r²SCAN run on AlLaY4 (P4/mmm) finished: maximum integrated spin magnetization within an atomic sphere = 0.10 μ_B
r2SCAN+U run on CuHgO4Pd (Imma) finished: maximum integrated spin magnetization within an atomic sphere = 0.67 μ_B, total energy of the lowest non-AM ordering minus that of the lowest AM ordering = -9.6 meV per magnetic atom
r2SCAN+rVV10 run on Br4Cl2Fr2Nb (I4/mmm) finished: maximum integrated spin magnetization within an atomic sphere = 0.62 μ_B
r2SCAN+U run on CrO6Sr2Zr (I4/m) finished: maximum integrated spin magnetization within an atomic sphere = 1.66 μ_B
r2SCAN+rVV10 run on K2MnP2S6 (P2_1/c) finished: maximum integrated spin magnetization within an atomic sphere = 4.38 μ_B, total energy of the lowest non-AM ordering minus that of the lowest AM ordering = -7.3 meV per magnetic atom
r²SCAN run on Cr5Al (Cmmm) finished: maximum integrated spin magnetization within an atomic sphere = 2.58 μ_B
r²SCAN run on Na3Cr2H9 (P-3m1) finished: maximum integrated spin magnetization within an atomic sphere = 2.03 μ_B
r2SCAN+U+rVV10 run on Fe2I8RbTl (C2/m) finished: maximum integrated spin magnetization within an atomic sphere = 3.82 μ_B